At the BEEF-vdW level, a 2D slab of SnPd$_{5}$Se$_{2}$ (space group #139) (1 layer) shows an energy of cleavage of 0.26 J/m2.

According to HISS, Y-site Ti in 2H-CuYO$_{2}$ (1 in 8) has a calculated energy separation between the highest filled and lowest empty states of 3.812 eV, a total magnetic moment per cell of 1 Bohr magnetons and a maximum local spin moment of 0.817 Bohr magnetons.